{"formula": "Fe2Ru4InGa", "sg": "P4/mmm", "xc": "PBEsol", "density of states within about 0.2 eV of the Fermi energy [states/eV per atom]": 0.881, "spin polarisation of the electronic states near the Fermi level [%]": 56.85, "largest local magnetic moment (spin contribution) [μ_B]": 2.893, "magnetocrystalline anisotropy K per atom (K > 0 for an easy axis) [meV atom⁻¹]": 0.028, "K_MCA (> 0 for an easy axis) [MJ/m³]": 0.331, "element-resolved orbital moment for the most magnetic element [μ_B]": 0.081}
{"formula": "Fe4Ga3Ge", "sg": "P4/mmm, #123", "xc": "PBEsol", "ΔEf [eV/atom]": -0.13}
{"formula": "K3Tl2AuO2Te", "sg": "P-4m2", "xc": "SevenNet-0 (machine-learned potential)", "lowest optical-branch frequency at the BZ center (negative for an imaginary mode) [cm^-1]": -87.92}
{"formula": "V5WRu4", "sg": "P4/mmm", "xc": "r2SCAN", "single-crystal elastic constant C33 [GPa]": 412.9, "single-crystal elastic constant C44 [GPa]": 107.3, "Poisson's ratio (Hill)": 0.324, "polycrystalline longitudinal sound velocity [km/s]": 6.316, "polycrystalline shear wave velocity [km/s]": 3.225, "elastic-constant Debye temperature TD [K]": 451.3}
{"formula": "caesium tetrafluoroargentate(III)", "sg": "P4/mmm, #123", "case": "constrained to the CsCuF4 lattice", "xc": "r2SCAN", "density of states within about 0.2 eV of the Fermi energy [states/eV per atom]": 0.200}
{"formula": "YPS", "sg": "Fd-3m, #227", "xc": "optPBE-vdW", "theoretical lowest direct bandgap [eV]": 5.154}
{"formula": "Mg2CoSn", "sg": "P63/mmc", "xc": "PET-OMat-S (machine-learned potential)", "lowest optical-branch frequency at the BZ center (negative for an imaginary mode) [cm^-1]": 77.02}
{"formula": "NbCo3", "sg": "I4/mmm, #139", "case": "at p = 6 GPa", "xc": "LAK", "remark": "doubtful: the cell isn't fully relaxed", "density of states within about 0.2 eV of the Fermi energy [states/eV per atom]": 0.715, "average Fermi velocity [10⁵ m/s]": 2.978, "spin polarisation of the electronic states near the Fermi level [%]": -53.06, "largest local magnetic moment (spin contribution) [μ_B]": 1.596}